Calculated properties

Compound & System & Method & Remark & Indium-115 quadrupolar coupling C_Q [MHz] & Electric field gradient asymmetry parameter \\
\hline
amorphous InGaZnO4 of low density (5.53 g/cm³) & In atom (bonded to 6 O; 3.55 Å from the defect) at interstitial H (charge +1; as a hydroxyl; nearest metals Zn at 2.3 Å, Zn at 2.4 Å, In at 2.5 Å, Ga at 2.7 Å and Ga at 3.4 Å) & r²SCAN & such values missed their lab check, which had only other elements; a learned potential made the glass & 161 & 0.45 \\